Simulation summary

* bare W(110) surface, reaction C6H13S* + H2 → HexSH + H* at a full inhibitor layer of hexanethiol (bound by HexSH → C6H13S* + ½ H2; 6.1 per nm²), slab cell with a surface area of 1.48 nm²: optB88-vdW//r2SCAN+rVV10 (remark: r2SCAN+rVV10 missed its lab check on layers' densities and losses; the reference surface relaxed to a lower form) reaction energy to the fully separated products, referenced to the separated reactants 2.25 eV
* fluorite-type CoSi2 [Fm-3m], Sn on Si's site: PBEsol (remark: not checked against measurements) defect relaxation volume 9.9 Å^3, strain derivative of the formation energy under tensile biaxial strain in the (001) plane -94 meV/%, formation energy change per unit tensile strain under [100] uniaxial stress -29 meV/%
* gas-phase dissociative electron attachment e⁻ + VO(OiPr)3 → VO(OiPr)2⁻ + OiPr: ωB97M-V//ωB97X-D3(BJ) (remark: not checked against measurements) thermochemical onset at 0 K 2.19 eV
* low quartz (SiO₂), (V_Si + Hᵢ) complex, charge +1, spin 1, about C1 symmetry, nucleus: Si with 4 O at 1.61 to 1.62 Å, 3.29 Å from the atom with the most spin: PBEsol on HSE06 geometries (remark: the isotropic part lacks core polarization) isotropic part of the ²⁹Si hyperfine tensor 0.08 MHz, ²⁹Si anisotropic hyperfine parameter b (with A∥ = a + 2b) -0.31 MHz
* PhSH adsorbed on bare Co(0001), non-dissociative adsorption, θ = 1.19 nm⁻²: vdW-DF2 (remark: the same calculation in r2SCAN+rVV10 missed its lab check; at best metastable, as a reacted form is lower in r2SCAN+rVV10) adsorbate binding energy E_b (more negative = stronger binding) -0.76 eV
* NH2 adsorbed on fluorinated monoclinic ZrO2(-111), with 18.0 F per nm², coverage 0.75 per nm², intact: r2SCAN+rVV10 (remark: the surface is metastable, as it has a lower form) total Bader charge summed over the adsorbate atoms, net of nuclear charge 0.09 e, adsorption-induced vacuum level shift -0.60 eV, absolute net spin population of the adsorbate from Hirshfeld analysis 0.92 μB
* short-circuited thin-film capacitor of (001)-oriented P4mm KNbO₃ contacted by the LaO planes of two LaNiO₃(001) electrodes, 17 cation planes thick, ending in NbO2, cubic perovskite LaNiO3 strained to fit the film, abrupt single-domain model, planes counted from the interface that the polarization points away from: r2SCAN+rVV10 (remark: not checked against measurements) plane-resolved DOS at E = E_F in cation plane no. 1 0.50 per eV per cation, plane-resolved DOS at E = E_F in cation plane no. 2 0.0036 per eV per cation, plane-resolved DOS at E = E_F in cation plane no. 3 0.13 per eV per cation, plane-resolved DOS at E = E_F in cation plane no. 4 0.0020 per eV per cation, plane-resolved DOS at E = E_F in cation plane no. 5 0.16 per eV per cation, plane-resolved DOS at E = E_F in cation plane no. 6 0.0030 per eV per cation
* bare NiAl(110), reaction MoO2Cl2 → MoOCl2* + O*, 0.92 nm² cell: optB88-vdW//r2SCAN+rVV10 (remark: r2SCAN+rVV10 missed its lab check on barriers; a structure isn't fully relaxed; other bonds change too) activation energy from the adsorbed state 0.71 eV
* atomic O adsorbed on Mo/N-terminated β-Mo2N(001): RPBE//rev-vdW-DF2 (remark: the same calculation in rev-vdW-DF2 missed its lab check) energy of formation from H₂O(g) and H₂(g) -0.46 eV
* gaseous MoOF: ωB97M(2)//PBE0-D3(BJ) energy of the broken-symmetry doublet relative to the quartet 53.5 kJ/mol
* substitutional Ni on the W site in freestanding 2H-WS₂ monolayer: dielectric-dependent range-separated hybrid r2SCAN (remark: a charge is only barely stable) stable charge state at midgap Fermi level 0.00 e, highest stable charge state 1 e, minimum stable defect charge q_min -2 e
* HCOOH* + I* → HCOO* + HI* on Cu(111): RPBE//rev-vdW-DF2 (remark: not checked against measurements) ΔE_rxn (species adsorbed separately) 1.28 eV
* CH₃N(a) → CH₂N(a) + H(a) on the Ru(10-15) facet: RPBE//rev-vdW-DF2 (remark: not checked against measurements) ΔE_rxn (species adsorbed separately) 0.13 eV
* gas-phase ion-pair formation e⁻ + PH2Et → PH2⁻ + C2H5⁺ + e⁻: B2GP-PLYP-D3(BJ)//ωB97X-D3(BJ) (remark: not checked against measurements) thermochemical onset at 0 K 9.83 eV
* the gas-phase ion-pair formation e⁻ + InH(NH2)2 → InH(NH2)⁺ + NH2⁻ + e⁻: PBE0-D3(BJ)//ωB97X-D3(BJ) (remark: not checked against measurements; a structure keeps a stray imaginary mode) thermochemical onset at 0 K 9.13 eV
* Cu2O(100) with 5.6 bridging OH per nm² (a model of copper's native oxide), reaction Ru(EtCp)2 → C14H17Ru* + H* (by C-H scission, and then H2O leaves to the gas; Ru(EtCp)2 = bis(ethylcyclopentadienyl)ruthenium) at a full inhibitor layer of (dimethylamino)trimethylsilane (bound by SiMe3(NMe2) + H* → SiC3H9* + C2H7N; 2.8 per nm²), less one molecule per cell,, 1.43 nm² cell, gas at 10 Pa: transition-state theory on HSE06-D3(BJ)//r2SCAN+rVV10 (remark: not checked against measurements; from a constrained structure, not a true saddle; the highest top is that of the by-product's leaving; the true top may be higher; with estimated vibrations) base-10 logarithm of the per-site net rate in s⁻¹ at 150 °C, assuming no competing reactions -12.9, base-10 logarithm of the per-site net rate in s⁻¹ at 250 °C, assuming no competing reactions -10.7, base-10 logarithm of the per-site net rate in s⁻¹ at 350 °C, assuming no competing reactions -9.2
* bare TiN(100) versus amorphous SiO2 with 4.1 OH per nm², initial uptake of Mo(C6H6)2 with no inhibitor, precursor at 10 Pa: transition-state theory on r2SCAN+rVV10 (no better than guessing on published processes) (remark: this method missed its lab check on sticking probabilities; first steps on ideal surfaces, not a film's selectivity; one patch of a glass that a learned potential made; the limits are for a further step that takes 1 s or no time; the slab has a lower form; this approach missed its lab check on selectivity; uptake on SiO2 may be too low) lower bound of log10 of the TiN(100)-to-SiO₂ uptake-rate ratio at 150 °C -2.8, lower bound of log10 of the TiN(100)-to-SiO₂ uptake-rate ratio at 250 °C -2.2, lower bound of log10 of the TiN(100)-to-SiO₂ uptake-rate ratio at 350 °C -1.7, upper-bound log10 uptake-rate ratio TiN(100)/SiO₂ at 150 °C 0.1, upper-bound log10 uptake-rate ratio TiN(100)/SiO₂ at 250 °C 2.8, upper-bound log10 uptake-rate ratio TiN(100)/SiO₂ at 350 °C 4.7
* BHBr adsorbed on Mo(321): rev-vdW-DF2 (remark: some starts fell apart, so it may be short-lived) q_Bader(ads) -0.82 e, adsorbate-induced work function change, one adsorbate per 1.11 nm² -0.07 eV, largest harmonic frequency of the adsorbed species 2065 cm⁻¹
* Al [Fm-3m], cleavage through a sheet of Bi on Al sites in the (111) plane, 3.63 Bi per nm² or 1 per 4 primitive cells of the plane, neutral cell, cut between atomic planes 2.30 Å apart: RPBE on rescaled r2SCAN geometries (remark: not checked against measurements; the guests' form in the crystal is probably only metastable) change in unrelaxed cleavage energy per Bi atom with respect to the pristine crystal -0.93 eV, maximum traction under rigid separation (estimated at the r2SCAN peak-traction opening) 6.98 GPa, relative change in peak traction compared with the pure crystal, estimated at the r2SCAN peak opening -35.4 %
* Hf₀.₅Zr₀.₅O₂ + 6.25 at.% La (cation basis), orthorhombic Pbca, antipolar, with 1.56% of O sites empty to balance the dopant charge, on a (001) polar-phase template at +3% epitaxial strain, in its own energetically favored orientation, one Hf₁₅Zr₁₅La₂O₆₃ quasirandom configuration: HSE06 on r2SCAN+rVV10 geometries (remark: not checked against measurements) computed band gap E_g (counting any defect levels) 5.26 eV
* Si dangling-bond defect backed by Ge, O and Si, one each, near the interface of HfO₂/SiO₂ on Si₀.₅Ge₀.₅(001) strained to Si, 0.4 Å into the Si0.5Ge0.5 from interface 4, the lower (001) face of Si0.5Ge0.5 against SiO2, total charge 0, reaction: Si• + H2 → Si-H + H: r2SCAN (remark: one path at one site in one model; the released atom ends up bonded, not free; the same calculation in HSE06 missed its lab check) E_TS − E_IS 0.99 eV
* 0.463 at.% Te-substituted Si (Fd-3m, impurity density 2.3×10²⁰ cm⁻³), neutral dopants in a periodic supercell, undoped r2SCAN lattice parameters, without SOC: TASK on r2SCAN geometries (remark: not checked against measurements; its carriers are neither clearly free nor bound) computed average in-gap impurity band energy relative to the VBM 0.97 eV, computed lowest energy of the dopant-induced band in the gap, referenced to the top of the valence band 0.80 eV, computed upper edge of the in-gap impurity band relative to the VBM 1.01 eV, occupancy of the in-gap impurity band 84 %, projection of the in-gap impurity band onto the Te atom 12 %, total projected weight of the in-gap impurity states on Te's neighbors 28 %
* the gas-phase dissociation Rh(hfac)(CO)2 → Rh(CO)2 + hfac, hfac: hexafluoroacetylacetonato: PBE0-D3(BJ)//ωB97X-D3(BJ) (remark: not checked against measurements) 0 K bond dissociation energy 4.33 eV
* formation of the CHF₂CH₂CF₂⁺/F⁻ ion pair in electron collisions with free CF₃CH₂CHF₂ molecules, parent molecule: 1,1,1,3,3-pentafluoropropane: ωB97M-V//ωB97X-D3(BJ) (remark: not checked against measurements) thermochemical onset at 0 K 9.97 eV